compound  symmetry  theory  mean density of states in a window of roughly ±0.2 eV centred on EF [states/eV per atom]
In4N3Sb  P3m1, no. 156  DFT (PBEsol)  0.244
Al2Y2Se  R-3m, no. 166  TM  0.331